Calculated properties

Within PET-OMat-S (machine-learned potential), Zn2HgTe3 (space group Cc) is found to have a Hill shear modulus of 18.51 GPa, an E_Hill of 47.92 GPa, a ν (Hill average) of 0.294, a longitudinal sound speed in the polycrystalline material of 3.194 km/s, a polycrystalline shear wave velocity of 1.725 km/s and a Debye temperature derived from elastic moduli of 181.0 K.

Within rVV10, TaF3Br (space group C2/m) is found to have a Hill shear modulus of 8.93 GPa, an E_Hill of 23.12 GPa and a ν (Hill average) of 0.295.